DFT results

r²SCANh gives AlAs3In3N (space group P3m1) ((0001)-plane biaxial strain: +2.4%) a computed band gap of 0.20 eV.
TM gives Sb2SnTe4 (space group R-3m) (external pressure of 4.5 GPa) a computed band gap of 0.00 eV.
HSE06+D3 predicts that Rn (space group Fm-3m) (R-3m starting geometry) has a computed band gap of 6.07 eV.
As measured, AlNi3 (Pm-3m) has a band gap of 0 eV (Cu3Au type, a metal, no gap). rMS-RPBEl predicts that gamma′-AlNi3 has a computed band gap of 0.00 eV.